Computed values

[r2SCAN with semicore states] amorphous InGaZnO4 (cooled at 3 K/ps), O atom (bonded to 2 In and 2 Zn at 1.97 to 2.16 Å), defect-free, quenched sample 4 (remark: such values missed their lab check; a learned potential made the glass): NQCC C_Q for ¹⁷O = -1.46 MHz